First-principles data

Calculations on ordered Sn₂.₅Ge₀.₅C₂(112̄0) (space group R3m) (3.7 Å thin film) with GGA-PBEsol yield a surface energy γ of 1.0 J/m2.

With HSE06@PBE, we obtain for orthorhombic tin difluoride(0 0 1) (16.5 Å thin film) (remark: doubtful: the cells may differ in a second way, such as a distortion that only some of them made, so their differences needn't come from the stated change) a conduction band minimum below the vacuum level of 2.0 eV.

With r²SCAN, we obtain for scandium aluminum nitride (Sc₅AlN₆) (space group C2/m) a lattice parameter along the a axis of 16.29 Å, a lattice parameter b of 3.139 Å and a cell length c of 5.451 Å.

With r²SCAN, we obtain for the O_P defect in In₆P₃SbAs₂ (space group P31m) (1 in every 9 substituted) (remark: doubtful) a net spin magnetization integrated over the cell of 0.249 μB and a maximum site-projected spin moment of 0.008 μB.